With WC, we obtain for the (001) AgLi₂Sn₂ surface [I4₁/amd] (5.0 Å thin film) a mean density of states in a window of roughly ±0.2 eV centred on E_F of 0.643 states/eV per atom.
With GGA-PBE, we obtain for AsGaInN [P3m1] a mean density of states in a window of roughly ±0.2 eV centred on E_F of 0.294 states/eV per atom.
Calculations on the (001) surface of W2Ag [Fmmm] (20.8 Å film) with WC yield a mean density of states in a window of roughly ±0.2 eV centred on E_F of 0.778 states/eV per atom.
With GGA-PBE, we obtain for the (001) PtZn surface [P2₁3] (7.3 Å thin film) a mean density of states in a window of roughly ±0.2 eV centred on E_F of 0.367 states/eV per atom.
With GGA-PBEsol, we obtain for the (110) face of elemental iron (Fe) [Fm3̄m] (8.4 Å thin film) (remark: doubtful) a mean density of states in a window of roughly ±0.2 eV centred on E_F of 2.008 states/eV per atom.
With GGA-PBE, we obtain for the (110) surface of γ-TiAl [P4/mmm] (10.0 Å film) a mean density of states in a window of roughly ±0.2 eV centred on E_F of 0.902 states/eV per atom.
Calculations on Pt₃SSe₅ [R3] with PBE+D3(BJ) (remark: doubtful) yield a mean density of states in a window of roughly ±0.2 eV centred on E_F of 0.211 states/eV per atom.
Calculations on the (010) CdNiPt₂ surface [C2/m] (8.3 Å thin film) with LDA (VWN) yield a mean density of states in a window of roughly ±0.2 eV centred on E_F of 1.403 states/eV per atom.
Calculations on the (0001) Mo₂Nb surface [P3̄m1] (14.0 Å thin film) with PW91 yield a mean density of states in a window of roughly ±0.2 eV centred on E_F of 0.819 states/eV per atom.
Calculations on a 2D slab of titanium disulphide (TiS₂) [P3̄m1] (1L) with DFT-LDA (remark: doubtful: the average over energy may be far from the value at the Fermi level itself, and can even change the other way) yield a mean density of states in a window of roughly ±0.2 eV centred on E_F of 0.176 states/eV per atom.
Calculations on the (110) rock-salt europous oxide surface (5.3 Å thin film) with r²SCAN (remark: doubtful) yield a mean density of states in a window of roughly ±0.2 eV centred on E_F of 0.685 states/eV per atom and a spin polarization ratio near the Fermi energy of 99.97 %.
With GGA-PBEsol, we obtain for the (001) Bi₂Ca surface [Cmcm] (4.5 Å thin film) a mean density of states in a window of roughly ±0.2 eV centred on E_F of 0.837 states/eV per atom.
Calculations on iron diantimonide (FeSb₂) [Pnnm] with PW91 (remark: doubtful) yield a mean density of states in a window of roughly ±0.2 eV centred on E_F of 0.446 states/eV per atom.
With GGA-PBEsol, we obtain for the (101̄0) hexagonal nickel sulphide surface (8.8 Å thin film) a mean density of states in a window of roughly ±0.2 eV centred on E_F of 0.705 states/eV per atom.
Calculations on a 2D slab of CoFeTe₂ [P4̄m2] (1L) with rev-vdW-DF2 (remark: doubtful) yield a mean density of states in a window of roughly ±0.2 eV centred on E_F of 0.639 states/eV per atom.
Calculations on Ge₃SiSn₂ [P3m1] with BLYP yield a mean density of states in a window of roughly ±0.2 eV centred on E_F of 0.037 states/eV per atom.
Calculations on the (110) PbZn surface [Pm3̄m] (12.9 Å thin film) with r²SCAN yield a mean density of states in a window of roughly ±0.2 eV centred on E_F of 0.508 states/eV per atom.
With GGA-PBEsol, we obtain for a (110) surface slab of tantalum(IV) carbide (TaC) (≈8 Å thick, Ta → Nb substitution at the outermost Ta sites) a mean density of states in a window of roughly ±0.2 eV centred on E_F of 0.378 states/eV per atom.
With PBE+SOC, we obtain for the (110) L10 AuPd surface (8.0 Å thin film) (remark: doubtful) a mean density of states in a window of roughly ±0.2 eV centred on E_F of 0.953 states/eV per atom.
With GGA-PBEsol, we obtain for the (110) CsCl-type CoSi surface [Pm3̄m] (13.8 Å thin film) a mean density of states in a window of roughly ±0.2 eV centred on E_F of 0.664 states/eV per atom, a spin polarization ratio near the Fermi energy of -22.78 % and a maximum local spin moment of 0.578 μ_B.
With r²SCAN, we obtain for the (001) CHf₃N₂ surface [Immm] (9.6 Å thin film) a mean density of states in a window of roughly ±0.2 eV centred on E_F of 0.408 states/eV per atom.
Calculations on the (110) CuHfRuTi surface [P4mm] (4.4 Å thin film) with GGA-PBE yield a mean density of states in a window of roughly ±0.2 eV centred on E_F of 0.817 states/eV per atom.
With revPBE, we obtain for a (110) surface slab of Al₂Cu (≈12 Å thick, Al → Pt substitution at the outermost Al sites) a mean density of states in a window of roughly ±0.2 eV centred on E_F of 0.319 states/eV per atom.
With vdW-DF-C09, we obtain for the (101̄0) CoRh surface [R3̄m] (6.1 Å thin film) a mean density of states in a window of roughly ±0.2 eV centred on E_F of 1.757 states/eV per atom, a spin polarization ratio near the Fermi energy of -25.65 % and a maximum local spin moment of 1.967 μ_B.